Simulation summary

formula	system	theory	remark	Al 2p3/2 core-level shift relative to Al bonded to 3 C in gas-phase AlEt3 [eV]	initial-state part of the Al 2p3/2 shift (relative to Al bonded to 3 C in gaseous AlEt3) [eV]	final-state (screening) part of the Al 2p3/2 shift (relative to Al bonded to 3 C in gaseous AlEt3) [eV]
hydroxylated α-Al2O3(0001), with 15.3 bridging OH per nm²	Al atom (in C4H10Al; bonded to 2 C, and to 2 O of the surface) of the adsorbed product of the step O-H* + AlEt3 → O-AlEt2* + C2H6, coverage 0.73 per nm²	r2SCAN ΔSCF on r2SCAN+rVV10 geometries	not checked against measurements; the product may have lower forms	-1.86	-0.97	-0.89